Computed values

Crystal	Symmetry	System	Method	Remark	Electron affinity [eV]
MnPbBr4	P2/m, #10	two-dimensional crystal, 2L	HISS	-	3.45
ilmenite-type TiSnO3	-	two-dimensional crystal, 2L	MS2	-	3.32
AuCsSe2S	C2/c, #15	(001) face, 10.6 Å thick film	DFT-r2SCAN	-	3.22
SnBr2	P-3m1	sheet, 4 layers	r2SCAN+rVV10	-	4.25
Ga3In3S2Te4	Cm, #8	two-dimensional crystal, 2L	HSE06+D3	-	3.79
HgCaBr2	R-3m, #166	(11-20) face, 8.3 Å thick film	DFT-HSE06	-	2.21
KRhF6	-	(11-20) film, about 8 Å thick, with Br for the outermost F	DFT-HSE06	-	5.57
cadmium diiodide	R-3m, #166	two-dimensional crystal, 4L	HSE06+D3	-	3.60
NaH2I	P21/m, #11	two-dimensional crystal, 2L	r2SCAN+D3(BJ)	doubtful: the cell may not be fully relaxed	0.84
BaMoO4	P21/m	(100) surface, 13.8 Å film	DFT-HSE06	-	1.40
BiYO2I2	P4mm, #99	two-dimensional crystal, 3L	r2SCAN+D3(BJ)	doubtful	4.96
Cs2TlMnCl6	Fm-3m	(110) surface, 7.5 Å film	r2SCAN+rVV10	-	5.56
Be2H3BO5	P1, #1	two-dimensional crystal, 1 monolayer	HSE06+D3(BJ)	doubtful	0.72
Tl3Na2Br5	-	(100)-cut slab, slab thickness of about 13 Å, surface indexed in the ordered cell	TASK	-	1.54
AgH3NBr	P21/m, #11	(010) face, 5.9 Å thick film	r2SCAN+D3(BJ)-ATM	-	2.35
SnPtS2Te2	Imm2	(010) surface, 7.8 Å film	N12	-	4.51
ScInSe2	R3m	(11-20) surface, 5.7 Å film	DFT-PBEsol	-	3.96
CaOBr	C2/m, #12	two-dimensional crystal, 3L	DFT-PBEsol	-	4.41
Ac2MgO4	I4/mmm, #139	(100) face, 3.9 Å thick film	r2SCAN+D4	-	1.24
ordered Cd0.2Zn0.8Te	I-4, #82	(100) face, 14.6 Å thick film	DFT-PBEsol	-	4.02
Ba2Cu2HfS5	C2/m	(010) surface, 7.8 Å film	DFT-r2SCAN	-	2.62
barite-type potassium fluoborate	-	(100) face, 8.6 Å thick film	rev-vdW-DF2	-	1.37
CdSr2O3	Immm, #71	(100) face, 10.6 Å thick film	OFR2	-	2.68
HgCsBrI2	P21/m, #11	(110) face, 10.2 Å thick film	HISS	-	3.38